Simulation summary

Within DFT-r2SCAN, a neutral bismuth self-interstitial (Bi_{i}) in tetragonal CaBi (space group P4/mmm, tetragonal) (32-atom cell) is found to have a density of electronic states g(E) within roughly 0.4 eV on either side of the Fermi level of 0.292 states/eV per atom. orthorhombic Y5InAl2 (space group Fmmm, orthorhombic) was studied in r2SCAN+SOC, where its density of electronic states g(E) within roughly 0.4 eV on either side of the Fermi level equals 0.911 states/eV per atom. A neutral P-on-Mn antisite in SrMnP (space group P4/nmm) (24-atom cell) was studied in DFT-r2SCAN (remark: doubtful), where its density of electronic states g(E) within roughly 0.4 eV on either side of the Fermi level equals 0.498 states/eV per atom, its spin polarisation of the electronic states near the Fermi level equals -13.33 %, its total spin moment per cell equals 8.786 μ_B and its largest local magnetic moment (spin contribution) equals 3.077 μ_B. A tantalum dopant on a zirconium site (TaZr) in tetragonal ZrIn2Ga (space group P4/mmm, tetragonal) (1 in 8) was studied in DFT-HSE06, where its density of electronic states g(E) within roughly 0.4 eV on either side of the Fermi level equals 0.348 states/eV per atom. cubic SrLaAuIn (space group F-43m, cubic) was studied in WC, where its density of electronic states g(E) within roughly 0.4 eV on either side of the Fermi level equals 0.678 states/eV per atom. Within DFT-PBEsol, a manganese dopant on a copper site (MnCu) (next to 6 Ag and 6 Cu) in tetragonal Ag2Cu3 (space group P42/m, tetragonal) (1 in 18) is found to have a density of electronic states g(E) within roughly 0.4 eV on either side of the Fermi level of 0.314 states/eV per atom, a spin polarisation of the electronic states near the Fermi level of -9.06 %, a total spin moment per cell of 3.977 μ_B and a largest local magnetic moment (spin contribution) of 3.844 μ_B. A silicon dopant on an aluminum site (SiAl) (next to 6 Al, 3 Co, 4 Ir and 1 Pt) in triclinic Ir2Co2PtAl5 (space group P-1, triclinic) (1 in 15) was studied in DFT-HSE06, where its density of electronic states g(E) within roughly 0.4 eV on either side of the Fermi level equals 0.217 states/eV per atom. Within DFT-r2SCAN, TiMnRuAl (space group F-43m) (remark: doubtful) is found to have a density of electronic states g(E) within roughly 0.4 eV on either side of the Fermi level of 0.802 states/eV per atom, a spin polarisation of the electronic states near the Fermi level of -29.47 % and a largest local magnetic moment (spin contribution) of 3.568 μ_B. rhombohedral Ca2Pt3Sb (space group R-3m, rhombohedral) was studied in MS1, where its density of electronic states g(E) within roughly 0.4 eV on either side of the Fermi level equals 0.432 states/eV per atom. A neutral Mn-on-Al antisite in MnAu2Al (space group P4/mmm) (32-atom cell) was studied in DFT-HSE06 (remark: not the ground state), where its density of electronic states g(E) within roughly 0.4 eV on either side of the Fermi level equals 0.294 states/eV per atom, its spin polarisation of the electronic states near the Fermi level equals -19.87 %, its total spin moment per cell equals 40.05 μ_B and its largest local magnetic moment (spin contribution) equals 4.460 μ_B. orthorhombic Ca5Ir2Bi (space group Fmmm, orthorhombic) was studied in DFT (LDA), where its density of electronic states g(E) within roughly 0.4 eV on either side of the Fermi level equals 0.431 states/eV per atom. Within vdW-DF3-opt2, Zr3CoNi2Al3 (space group P-62m) is found to have a density of electronic states g(E) within roughly 0.4 eV on either side of the Fermi level of 0.719 states/eV per atom. A neutral vacant indium site (VIn) in tetragonal NbAgIn2 (space group P4/mmm, tetragonal) (32-atom cell) was studied in MS-B86bl, where its density of electronic states g(E) within roughly 0.4 eV on either side of the Fermi level equals 0.375 states/eV per atom. monoclinic Ag3TeS3 (space group P21/m, monoclinic) was studied in DFT (LDA), where its density of electronic states g(E) within roughly 0.4 eV on either side of the Fermi level equals 0.239 states/eV per atom. Within DFT-r2SCAN, a zirconium dopant on a niobium site (ZrNb) in orthorhombic TiTaNbMo6 (space group Fmm2, orthorhombic) (1 in 4) is found to have a density of electronic states g(E) within roughly 0.4 eV on either side of the Fermi level of 0.712 states/eV per atom. Within r2SCAN+D3(BJ)-ATM, a neutral Zr vacancy (8-fold site) in Zr5Ge3O (space group P63/mcm) (36-atom cell) is found to have a density of electronic states g(E) within roughly 0.4 eV on either side of the Fermi level of 0.468 states/eV per atom.